First-principles data

[PET-MAD-S 1.6 (machine-learned potential)] HfZrSbP in P-6m2: VRH shear modulus G = 70.08 GPa, Hill-averaged Young's modulus = 175.6 GPa, elastic stiffness coefficient c11 = 180.7 GPa, elastic stiffness coefficient c12 = 71.73 GPa, elastic stiffness coefficient c13 = 93.72 GPa, elastic stiffness coefficient c33 = 189.0 GPa
[MACE-MPA-0 (machine-learned potential)] Al₂C₄Ti₃W₃ in No. 156: VRH shear modulus G = 154.7 GPa, Hill-averaged Young's modulus = 386.8 GPa, elastic stiffness coefficient c11 = 468.2 GPa, elastic stiffness coefficient c12 = 160.5 GPa, elastic stiffness coefficient c13 = 158.7 GPa, elastic stiffness coefficient c33 = 431.6 GPa
[PET-OMAD-S (machine-learned potential)] AlSeZr₃ in No. 63, using the Zr₃AlS cell parameters (remark: doubtful: it relaxed to a cell whose proportions differ from the given one's by over 8%): VRH shear modulus G = 25.60 GPa, Hill-averaged Young's modulus = 71.98 GPa, Hill-averaged Poisson ratio = 0.406, v_L (polycrystal) = 5.006 km s⁻¹, shear sound speed (polycrystalline) = 1.994 km s⁻¹, Debye characteristic temperature from elastic data = 249.6 K
[PET-OMat-S (machine-learned potential)] NaSbSe₂ in No. 166: VRH shear modulus G = 20.11 GPa, Hill-averaged Young's modulus = 50.85 GPa, elastic stiffness coefficient c11 = 72.29 GPa, elastic stiffness coefficient c12 = 21.60 GPa, elastic stiffness coefficient c13 = 22.26 GPa, elastic stiffness coefficient c33 = 50.58 GPa
[MACE-MPA-0 (machine-learned potential)] Bi₃CoCu in No. 186: VRH shear modulus G = 18.21 GPa, Hill-averaged Young's modulus = 49.75 GPa, elastic stiffness coefficient c11 = 82.34 GPa, elastic stiffness coefficient c12 = 50.36 GPa, elastic stiffness coefficient c13 = 54.54 GPa, elastic stiffness coefficient c33 = 74.44 GPa
[PET-OMat-S (machine-learned potential)] AlCuFeTi in No. 216: VRH shear modulus G = 55.22 GPa, Hill-averaged Young's modulus = 145.4 GPa, elastic stiffness coefficient c11 = 169.4 GPa, elastic stiffness coefficient c12 = 113.7 GPa, elastic stiffness coefficient c44 = 87.10 GPa, Hill-averaged Poisson ratio = 0.317
[PET-OMat-S (machine-learned potential)] Fe6IrGa in R-3m: VRH shear modulus G = 64.48 GPa, Hill-averaged Young's modulus = 168.0 GPa, elastic stiffness coefficient c11 = 266.8 GPa, elastic stiffness coefficient c12 = 90.39 GPa, elastic stiffness coefficient c13 = 68.75 GPa, elastic stiffness coefficient c33 = 288.0 GPa
[MACE-MPA-0 (machine-learned potential)] RhV₇ in No. 139: VRH shear modulus G = 58.74 GPa, Hill-averaged Young's modulus = 160.9 GPa, elastic stiffness coefficient c11 = 275.6 GPa, elastic stiffness coefficient c12 = 189.8 GPa, elastic stiffness coefficient c13 = 154.2 GPa, elastic stiffness coefficient c33 = 310.6 GPa
[DFT-r2SCAN] HIOSr in No. 12: VRH shear modulus G = 8.95 GPa, Hill-averaged Young's modulus = 24.02 GPa, Hill-averaged Poisson ratio = 0.341, v_L (polycrystal) = 3.046 km s⁻¹, shear sound speed (polycrystalline) = 1.495 km s⁻¹
[MACE-MPA-0 (machine-learned potential)] Al₆CoNiPt₂ in No. 156: VRH shear modulus G = 72.92 GPa, Hill-averaged Young's modulus = 188.8 GPa, elastic stiffness coefficient c11 = 230.7 GPa, elastic stiffness coefficient c12 = 96.67 GPa, elastic stiffness coefficient c13 = 114.2 GPa, elastic stiffness coefficient c33 = 277.2 GPa
[DFT-PBEsol] BiPbRb in No. 186, using the RbSnBi cell parameters: VRH shear modulus G = 10.96 GPa, Hill-averaged Young's modulus = 28.26 GPa, elastic stiffness coefficient c11 = 39.45 GPa, elastic stiffness coefficient c12 = 19.22 GPa, elastic stiffness coefficient c13 = 14.55 GPa
[EAM (force field)] Cu₅Pt in No. 65, 5 GPa: VRH shear modulus G = 70.23 GPa, Hill-averaged Young's modulus = 187.0 GPa, Hill-averaged Poisson ratio = 0.331, v_L (polycrystal) = 4.718 km s⁻¹, shear sound speed (polycrystalline) = 2.370 km s⁻¹, Debye characteristic temperature from elastic data = 352.1 K
[PET-OMat-S (machine-learned potential)] Hf₅In₂N₃ in No. 166: VRH shear modulus G = 88.32 GPa, Hill-averaged Young's modulus = 222.3 GPa, elastic stiffness coefficient c11 = 279.2 GPa, elastic stiffness coefficient c12 = 90.65 GPa, elastic stiffness coefficient c13 = 103.6 GPa, elastic stiffness coefficient c33 = 230.4 GPa
[PET-MAD-S 1.6 (machine-learned potential)] BeCu2HfTe4 in I-4: VRH shear modulus G = 12.70 GPa, Hill-averaged Young's modulus = 35.41 GPa, elastic stiffness coefficient c11 = 64.28 GPa, elastic stiffness coefficient c12 = 50.10 GPa, elastic stiffness coefficient c13 = 50.29 GPa, elastic stiffness coefficient c33 = 72.18 GPa
[MACE-MPA-0 (machine-learned potential)] Al₃FeIr₂ in No. 123: VRH shear modulus G = 125.5 GPa, Hill-averaged Young's modulus = 318.8 GPa, elastic stiffness coefficient c11 = 377.4 GPa, elastic stiffness coefficient c12 = 150.1 GPa, elastic stiffness coefficient c13 = 158.2 GPa, elastic stiffness coefficient c33 = 392.4 GPa
[DFT-PBEsol] Br₅Cs₂Ni in No. 123: VRH shear modulus G = 8.06 GPa, Hill-averaged Young's modulus = 19.77 GPa, max. Γ phonon freq. (computed cell) = 280.7 cm^-1, maximum local spin moment = 0.313 μ_B, Hill-averaged Poisson ratio = 0.226, v_L (polycrystal) = 2.307 km s⁻¹